cubic BaNbO₃, r2SCAN-optimized geometry by r²SCAN with spin–orbit coupling + Boltzmann transport with a constant mean free path (remark: not checked against measurements) => orbital MR (B ⊥ I, Bλ = 100 T nm, three-axis average) 0.32 %, orbital MR (B ⊥ I, Bλ = 1000 T nm, three-axis average) 12 %, longitudinal Lorentz-force magnetoresistance Δρ/ρ0 (three-axis mean, B × mean free path = 100 T nm) 0.080 %, longitudinal Lorentz-force magnetoresistance Δρ/ρ0 (three-axis mean, B × mean free path = 1000 T nm) 1.7 %
elementary step *OH → *H + *O on the Al/Co-terminated (110) surface of CoAl by r²SCAN+rVV10//rev-vdW-DF2 (remark: the same calculation in rev-vdW-DF2 missed its lab check; the slab's lower magnetic state isn't used) => energy barrier for the surface reaction from the adsorbed initial state 0.97 eV
I in place of one Co atom 3.8 Å below the Si-terminated CoSi2(111) surface by rev-vdW-DF2 => perpendicular height of iodine measured from the outermost atoms of the clean surface -3.45 Å, off-center displacement of I 0.33 Å, shortest I–Si distance 2.70 Å, I Bader charge -0.53 e, maximum host-atom displacement Δr_max 1.01 Å
amorphous mixed oxide of indium, gallium and zinc in the atomic proportions 10:1:1, In atom (with a share of the trapped electrons; neighbours O at 2.08, 2.16, 2.30 and 2.34 Å; nearest metal Ga at 3.25 Å; 1.74 Å from the defect) at an O vacancy (charge 0; the missing O was bonded to 4 In; nearest metals In at 1.7 Å, In at 2.3 Å, In at 2.6 Å, In at 2.7 Å and Ga at 3.4 Å) by r2SCAN (remark: a learned potential made the glass; it may ionize in a larger cell) => number of s electrons gained within the atom's sphere on introducing the defect 0.11
alpha-aluminium oxide, mercury on the aluminum site, lowest formation energy configuration for each q by HSE06 (remark: not checked against measurements) => relaxation volume for q = +1, EF at the VBM 11.8 Å^3, relaxation volume in charge state +1 with the Fermi level at the conduction band minimum 20.1 Å^3
two-atom system of uncharged Fe and Sr in free space, lowest electronic state found, relative to the separated-atom limit by scalar-relativistic r²SCAN (remark: not checked against measurements) => two-body interaction energy at 1.2 Å separation 39.12 eV, two-body interaction energy at 1.3 Å separation 24.06 eV, two-body interaction energy at 1.4 Å separation 14.73 eV, two-body interaction energy at 1.5 Å separation 8.908 eV, two-body interaction energy at 1.6 Å separation 5.132 eV, two-body interaction energy at 1.8 Å separation 1.656 eV
O vacancy in amorphous Ga–Zn–O with a cation ratio Ga:Zn of 1:1, EF − E_CBM = 0, Δμ = 0 with respect to ½O₂ by HSE06 (relaxed in HSE06) (remark: a learned potential made the glass; not checked against measurements) => std. dev. of formation energy over sites, q = +2 0.90 eV, std. dev. of formation energy over sites, q = 0 0.35 eV
gas-phase DEA channel Rh(CO)(NH₃) + e⁻ → Rh(NH₃)⁻ + CO by r²SCAN-D4//ωB97X-D3(BJ) (remark: not checked against measurements) => Eth (thermochemical, 0 K) 2.64 eV
first intermediate in the aqueous cleavage of the Si-O bond of Si(OH)3-OAl(OH)2(H2O) (a cluster model of a silicate of Al) by water, 3 further explicit waters, in pure water, associative path; at this point: adduct by B3LYP-D4/C-PCM => distance between the central Si and the leaving O 1.786 Å
amorphous In-Ga-Zn oxide (In:Ga:Zn = 1:3:2), O atom (bonded to 1 In, 1 Ga and 1 Zn; 3.56 Å from the defect) at interstitial H (charge +1; as a hydroxyl; nearest metals Zn at 2.2 Å, Zn at 2.4 Å, Ga at 2.4 Å, Zn at 2.5 Å and Zn at 2.5 Å) by HSE06 on r²SCAN geometries (remark: such values missed their lab check; a learned potential made the glass) => nuclear quadrupole coupling constant C_Q of ¹⁷O 5.33 MHz
amorphous HfO₂ with 6.7×10¹⁴ OH/cm², reaction O-H* + Hf(NMe2)4 → O-Hf(NMe2)3* + HNMe2 (Hf(NMe2)4 = tetrakis(dimethylamido)hafnium) at a full inhibitor layer of methanethiol (bound by MeSH + OH* → CH3S* + H2O; 3.3 per nm²), surface cell area 1.19 nm², p = 10 Pa by transition-state theory on HSE06-D3(BJ)//r²SCAN+rVV10 (remark: not checked against measurements; from a constrained structure, not a true saddle; one patch of a glass that a learned potential made; with estimated vibrations) => log10 of the reverse rate constant in s⁻¹ at 250 °C 11.7, decadic logarithm of the reaction probability per incident molecule at 250 °C 0.0
gas-phase dissociative ionization e⁻ + SiEtCl → SiEt⁺ + Cl + 2 e⁻ by r²SCAN-D4//ωB97X-D3(BJ) (remark: not checked against measurements) => Eth (thermochemical, 0 K) 11.37 eV
zinc-blende cadmium(II) sulfide (space group F4̄3m, cubic), arsenic on the sulfur site by HSE06 (remark: a further charge may be stable; not checked against measurements) => lowest stable charge state -1 e
the gas-phase protolysis Co(acac)2 + N2H4 → Co(NH2NH)(acac) + Hacac, Hacac: acetylacetone (enol), acac: acetylacetonate by collision-limit rate theory on r²SCAN-D4//ωB97X-D3(BJ) (remark: the same calculation in ωB97M-V missed its lab check on rates; no saddle was found, and the real rate may be far lower; a ground state's spin is unsure) => upper limit to log₁₀ k at 100 °C (high-pressure limit, k in cm³ molecule⁻¹ s⁻¹) -25.2, upper limit to log₁₀ k at 200 °C (high-pressure limit, k in cm³ molecule⁻¹ s⁻¹) -21.3, upper limit to log₁₀ k at 300 °C (high-pressure limit, k in cm³ molecule⁻¹ s⁻¹) -18.7, upper limit to log₁₀ k at 400 °C (high-pressure limit, k in cm³ molecule⁻¹ s⁻¹) -17.0
Lu3 Os1 (space group Pnma, orthorhombic), geometry optimized at the r²SCAN level, axis convention c < a < b by r²SCAN + Boltzmann transport with a constant mean free path (remark: not checked against measurements) => orbital MR (B ⊥ I, Bλ = 100 T nm, three-axis average) 3.6 %, orbital MR (B ⊥ I, Bλ = 1000 T nm, three-axis average) 88 %, longitudinal Lorentz-force magnetoresistance Δρ/ρ0 (three-axis mean, B × mean free path = 100 T nm) 2.1 %, longitudinal Lorentz-force magnetoresistance Δρ/ρ0 (three-axis mean, B × mean free path = 1000 T nm) 43 %
Rh_Al defect 2.1 Å beneath the Al/Ni-terminated (110) surface of NiAl by rev-vdW-DF2 (remark: this method missed its lab check on pure metals) => substitutional energy of Rh at the Al site (μ_Rh and μ_Al from the pure solids) 1.15 eV, E_segr from a like site at 4.2 Å depth to this site (negative if exothermic) 0.04 eV
dissociation of SnOI₂⁻ into SnOI⁻ and I in the gas phase by ωB97M-V//ωB97X-D3(BJ) (remark: not checked against measurements) => dissociation energy at 0 K 1.38 eV
amorphous SiO₂ with 4.1×10¹⁴ OH/cm², Mo(CO)6 adsorbed on a full inhibitor layer of benzotriazole (bound by benzotriazole + OH* → C6H4N3* + H2O; 2.1 per nm²), less one molecule per cell,, surface cell area 1.45 nm², p = 10 Pa by transition-state theory on ωB97M-V//r²SCAN+rVV10 (remark: not checked against measurements; one patch of a glass that a learned potential made; the reference layer relaxed to a lower form; the slab has a lower form; with estimated vibrations) => log10 of the equilibrium fractional coverage by the intact molecule at 250 °C, ignoring reactions -7.3
gas-phase reaction W(NtBu)2Et2 → W(NtBu)2Et + Et by ωB97M(2)//PBE0-D3(BJ) => enthalpy of bond dissociation at 298 K 320.9 kJ mol⁻¹
dissociative electron attachment to gas-phase MoCl₂(OH) yielding Cl⁻ and MoCl(OH) by PBE0-D3(BJ)//ωB97X-D3(BJ) (remark: not checked against measurements) => Eth (thermochemical, 0 K) 0.63 eV
HF₂⁻-induced splitting of Si(OSiH₃)₂Cl-OSiH₃ (SiO₂ model cluster) at its Si–O bond under aqueous conditions, explicit solvation by 3 further H2O, 1 mol dm⁻³ etchant, by an associative mechanism by r²SCAN-D4/SMD//B3LYP-D4 (remark: this method missed its lab check) => free energy of activation ΔG_act (25 °C, max. rise from reactants or any prior minimum) 46.7 kJ mol⁻¹, log10 of the reaction rate per bond in 1/s from the Eyring equation at 25 °C with 1 M etchant 4.6
180° domain wall lying on (101̄0) in R3c LiTaO₃, X wall, +2% biaxial strain perpendicular to the polar axis by r2SCAN (remark: not checked against measurements) => domain wall energy density 80.9 mJ/m², barrier to domain-wall propagation by one step, whole wall moving together 8.9 mJ/m², polarisation difference between the two domains separated by the wall 114.5 μC cm⁻²
wurtzite GaN (space group P63mc), Fe on Ga's site next to a vacancy of N, charge +2, spin 2, about Cs symmetry, nucleus: Ga with 4 N at 1.94 to 1.96 Å, 3.09 Å from the atom with the most spin, mean of 2 alike by DD-PBE0 on HSE06 geometries (remark: the isotropic part lacks core polarization) => isotropic hyperfine parameter a(⁶⁹Ga) 8.46 MHz, ⁶⁹Ga anisotropic hyperfine parameter b (A∥ = a + 2b) 1.18 MHz
germanium, substitutional nitrogen atom, lowest formation energy configuration for each q by DD-r²SCAN => (-/0) thermodynamic transition level above the valence band edge 0.34 eV, ∂(ε(0/-1) − E_VBM)/∂P 20 meV/GPa, pressure coefficient of EC − ε(0/-1) 29 meV/GPa